{"compound": "Ag₂LiO₄V (110) surface", "space_group": "Pmn2₁", "method": "r²SCAN", "ionization potential [eV]": 5.54}
{"compound": "Fe₆Ni₂O₁₅Te₂", "space_group": "R32", "method": "r²SCAN+U+rVV10", "largest atomic moment [μB]": 3.88, "magnetisation [T]": 0.00, "lead of parallel spins over the best other order [meV per magnetic atom]": -192}
{"compound": "VCoP2", "space_group": "P-3m1", "method": "r²SCAN", "largest atomic moment [μB]": 1.20, "magnetisation [T]": 0.00, "size of the spin polarisation at Fermi level [%]": 0.00, "lead of parallel spins over the best other order [meV per magnetic atom]": -41}
{"compound": "FeO₃Tc", "space_group": "Cc", "method": "r²SCAN+U", "net moment [μB per atom]": 0.00}
{"compound": "Ge₃Ru₈SnTiV₃", "space_group": "Pm3̄m", "method": "r²SCAN", "energy of formation [eV per atom]": -0.46}
{"compound": "AcRhS3", "space_group": "Pnma", "method": "r²SCAN+rVV10", "density [g/cm³]": 6.90, "energy above competing phases [meV/atom]": 11, "cohesive energy [eV/atom]": 5.37}
{"compound": "AlAs₂GaSZn (010) surface", "space_group": "Pmn2₁", "method": "r²SCAN", "ionization potential [eV]": 4.92}
{"compound": "GeS₂", "space_group": "I4̄2d", "measured": "GeS2 (phase not stated): formation enthalpy = -125.4 kJ/mol (298 K)", "method": "HSE", "energy of formation [eV per atom]": -0.40}
{"compound": "Cu₅O₄", "space_group": "Pmmm", "method": "r²SCAN+U", "volume [Å³ per atom]": 11.2}
{"compound": "Ni₃RuSb₃", "space_group": "P6₁22", "method": "r²SCAN+rVV10", "density [g/cm³]": 9.42, "energy above competing phases [meV/atom]": 65, "cohesive energy [eV/atom]": 4.43, "states at Fermi level [per eV per atom]": 0.55}
{"compound": "MoNbO₆Sr₂", "space_group": "P4/mbm", "method": "r²SCAN", "energy of formation [eV per atom]": -2.90}
{"compound": "Ca₆N₁₂Ti₅V", "space_group": "Pmm2", "method": "r²SCAN", "density [g/cm³]": 3.66, "energy above competing phases [meV/atom]": 26, "cohesive energy [eV/atom]": 5.67, "states at Fermi level [per eV per atom]": 0.07}
{"compound": "NbMnP", "space_group": "Pnma", "method": "r²SCAN", "bulk modulus [GPa]": 183}
{"compound": "CoHfO₆Sn", "space_group": "P1̄", "method": "r²SCAN+U+rVV10", "density [g/cm³]": 7.28, "energy above competing phases [meV/atom]": 121}
{"compound": "AsSc₃Se₆", "space_group": "P1̄", "method": "r²SCAN+rVV10", "calculated least direct gap [eV]": 1.22}
{"compound": "Pd3S4", "space_group": "Fd-3m", "method": "r²SCAN", "net moment [μB per atom]": 0.00}
{"compound": "Be₃₆C₃₀Mg₂Ta₈V₃", "space_group": "P4/mmm", "method": "GGA-PBEsol", "bulk modulus [GPa]": 227}
{"compound": "CMn₂Mo₃", "space_group": "R3", "method": "GGA-PBEsol", "bulk modulus [GPa]": 237}
{"compound": "CoNiPt₂", "space_group": "P4/mmm", "method": "r²SCAN", "largest atomic moment [μB]": 2.19, "magnetisation [T]": 0.82, "size of the spin polarisation at Fermi level [%]": 68, "lead of parallel spins over the best other order [meV per magnetic atom]": 34}
{"compound": "BaI₈Rb₆", "space_group": "Fm3̄m", "method": "r²SCAN", "shear modulus [GPa]": 5, "Young's modulus [GPa]": 12}
{"compound": "Gd₄O₅", "space_group": "Pbca", "method": "r²SCAN", "energy of formation [eV per atom]": -3.40}
{"compound": "Cl₄Fe₂O", "space_group": "Cmc2₁", "method": "the RPA on the spins' coupling (on r²SCAN+U's orbitals)", "lead of parallel spins by the RPA [meV per magnetic atom]": -230, "coupling across one anion by the RPA [meV]": -230.5}
{"compound": "CuPt-ordered InSb₀.₅As₀.₅", "space_group": "R3m", "method": "r²SCAN+rVV10", "density [g/cm³]": 5.64, "energy above competing phases [meV/atom]": 27, "cohesive energy [eV/atom]": 3.04, "states at Fermi level [per eV per atom]": 0.01}
{"compound": "Mo₄N₅Y", "space_group": "P2/c", "method": "r²SCAN", "volume [Å³ per atom]": 12.2}